Simulation summary

According to PBEsol on HSE06 geometries, a sulfur dopant on an oxygen site paired with a vacant hafnium site in monoclinic HfO2 [P21/c] (charge -1, spin 1/2, on the O site with 3 Hf at a mean 2.08 Å, about C1 symmetry, nucleus: S with 1 O at 1.61 Å and 2 Hf at 2.77 to 3.30 Å, part of the defect and with the most spin) (remark: this charge is never the stable one) has a CQ(³³S) of 43.3 MHz and a Voronoi atomic spin population ρ of 0.565 electrons.